Calculated properties

α-quartz SiO<sub>2</sub>(0001) with a geminal silanol density of 9.7 nm⁻², etch step (*O)SiF3 + HCl(g) + NH3(g) → *OH + NH3(g) + SiClF3(g) (HCl breaking the last Si-O back bond, with NH3 as the proton's relay; once the site has reacted with 1 HF), supercell cross-section 1.44 nm²
functional: HSE06-D3(BJ)//r²SCAN+rVV10 with a CCSD(T) cluster correction
remark: r2SCAN+rVV10 missed its lab check on barriers; a barrierless path may exist; a higher saddle may lie on the way; a proton is already shared or passed in the adsorbed state; the saddle covers only a later part of the step
ΔE‡ relative to the adsorbed reactants: 1.72 eV
effective activation energy E<sub>a</sub>,eff (largest rise from any state to any subsequent state, desorption included): 1.72 eV

bare InAs(110) surface, etch step (*As)2(*AsH)InF → the surface without it + InF(g) (InF leaving; once the site has reacted with 1 HF), 1.57 nm^2 surface supercell
functional: RPBE//r²SCAN+rVV10
remark: not checked against measurements; it's only for a move to another site; the saddle may be that of another motion
energy barrier: 1.84 eV
E<sub>TS</sub> − E<sub>products</sub>(ads): 0.90 eV
E<sub>a</sub>,overall (largest rise from any state to a later one, incl. desorption): 1.84 eV

amorphous Al<sub>2</sub>O<sub>3</sub> with 7.2 F/nm², ligand transfer F* + GeCl4 → Cl* + GeFCl3, which hands Cl to a top Al atom (originally bonded to 2 O and 2 F), 1.11 nm^2 surface supercell
functional: r²SCAN+rVV10
remark: this method missed its lab check on barriers; a lower path may exist; one patch of a glass that a learned potential made; the surface is metastable, as it has a lower form
intrinsic barrier from the adsorbed state: 0.82 eV
apparent activation barrier relative to the separated reactants: 0.22 eV
E<sub>TS</sub> − E<sub>products</sub>(ads): 0.29 eV
E<sub>a</sub>,overall (largest rise from any state to a later one, incl. desorption): 0.91 eV

Si-H/NH-terminated β-Si<sub>3</sub>N<sub>4</sub>(0001) at 6.0 and 6.0 nm⁻² respectively, etch step (*N)2(*NH)SiH + H2O(g) → (*N)(*NH)SiH(OH) + *NH (H2O breaking the Si-N back bond (to *N)), supercell cross-section 1.50 nm²
functional: r²SCAN+rVV10
remark: this method missed its lab check on barriers
ΔE‡ relative to the adsorbed reactants: 1.46 eV
transition state energy E<sub>TS</sub> referenced to the free reactants: 1.04 eV
E<sub>a</sub>,rev: 0.48 eV
overall activation energy (maximum energy increase from any state to any subsequent state): 1.46 eV

clean (111) surface of Pt, reaction BH3 → BH2* + H* (dissociative adsorption), periodic surface cell, 1.07 nm²
functional: r²SCAN+rVV10
remark: this method missed its lab check on barriers; no saddle was found; the barrier from the intact adsorbed state is unknown
activation barrier relative to the start of the reaction pathway: 0.00 eV

chlorine-passivated germanium (001) surface with 2×1 periodicity, reaction SiH2(g) + Cl* → SiH2Cl* (insertion in a surface bond) at a surface Sn atom next to Ge, periodic surface cell, 2.56 nm²
functional: rev-vdW-DF2//r²SCAN+rVV10
remark: not checked against measurements; a lower path may exist
forward reaction barrier from the adsorbed state: 0.23 eV
E<sub>a</sub>,rev: 1.41 eV

Cl/Ge(111) at a coverage of one Cl on every top-layer Ge atom, etch step F(g) → F (on the site's own Ge), with none of the surface's bonds parted (the first reaction of F• near the Ge-Ge back bond of (*Ge)3GeCl), supercell cross-section 1.25 nm²
functional: HSE06-D3(BJ)//r²SCAN+rVV10
remark: this method missed its lab check on barriers; a barrierless path may exist; a state is metallic, and so sensitive to the k-mesh; another bond may react more easily; its electronic state is in doubt; semilocal DFT tends to lower or remove radicals' barriers; the etchant has already bound at the start; the saddle may be that of another motion
E<sub>a</sub> from the start of the path: 0.14 eV
transition state energy E<sub>TS</sub> referenced to the free reactants: -1.91 eV

otherwise clean Si<sub>0.5</sub>Ge<sub>0.5</sub>(001)-(2×1) coherently strained to Si (−2.0% strain), reaction In(CH3)2* → InCH3* + CH3* (decomposition of an adsorbed fragment; the group's CH3 moves to a surface Si atom that is three or more bonds from its site, and its In atom bonds to a surface Si atom that is two bonds from its site) at the two atoms of one dimer (Si-In(CH3)2 and Si-CH3), periodic surface cell, 2.36 nm²
functional: RPBE//r²SCAN+rVV10
remark: r2SCAN+rVV10 missed its lab check on barriers; a state with two lone dangling bonds may have a lower, spin-polarized form; one random arrangement of the alloy
activation barrier relative to the start of the reaction pathway: 0.22 eV
E<sub>a</sub>,rev: 1.22 eV

clean Ge(001)-2×1, reaction In (second layer) + Ge (top layer) → In (top layer) + Ge (second layer) (direct exchange between the top two layers; the two bonded atoms swap places directly, with no adatom or vacancy to help), 2.56 nm² cell
functional: HSE06-D3(BJ)//r²SCAN+rVV10
remark: not checked against measurements; its electronic state is in doubt; the reference surface relaxed to a lower form
ΔE‡ (largest minimum-to-saddle-point energy rise): 0.97 eV
reverse barrier (largest rise from a minimum to a saddle): 1.44 eV

LaF3(0001), ligand transfer F* + AlH(CH3)2 → H* + AlF(CH3)2, which hands H to a top La atom (originally bonded to 9 F), 1.33 nm² cell
functional: rev-vdW-DF2//r²SCAN+rVV10
remark: r2SCAN+rVV10 missed its lab check on barriers; a higher saddle may lie on the way; a lower path may exist; other bonds change too; the barrier may be largely the molecule's release from another site; the saddle may be that of another motion
intrinsic barrier from the adsorbed state: 0.91 eV
apparent activation barrier relative to the separated reactants: -0.62 eV
E<sub>TS</sub> − E<sub>products</sub>(ads): 0.35 eV
E<sub>a</sub>,overall (largest rise from any state to a later one, incl. desorption): 2.02 eV

clean In-adatom InN(0001)-(2×2) surface, reaction N2H4(g) → NH2* + NH2* (dissociative adsorption; NH2 goes to the In rest atom and NH2 to the In adatom) at an adatom and the nearest rest atom (bare In and bare In), periodic surface cell, 1.30 nm²
functional: HSE06-D3(BJ)//r²SCAN+rVV10
remark: r2SCAN+rVV10 missed its lab check on barriers; a structure isn't fully relaxed; its electronic state is in doubt
forward reaction barrier from the adsorbed state: 1.48 eV
relative energy of the transition state (zero = separated reactants): -0.53 eV
E<sub>a</sub>,rev: 3.08 eV

Si(100)-(2×1) surface with one NH<sub>2</sub> and one H per dimer (all NH<sub>2</sub> on the same side of the dimer row), etch step (*Si)2(*SiH)Si(NH2) + HBr(g) → (*Si)2(*SiH)SiBr + NH3(g) (HBr replacing NH2), supercell cross-section 1.18 nm²
functional: HSE06-D3(BJ)//r²SCAN+rVV10 with a CCSD(T) cluster correction
remark: r2SCAN+rVV10 missed its lab check on barriers; a higher saddle may lie on the way; a lower path may exist; the saddle covers only a later part of the step
ΔE‡ relative to the adsorbed reactants: 0.45 eV
transition state energy E<sub>TS</sub> referenced to the free reactants: -0.50 eV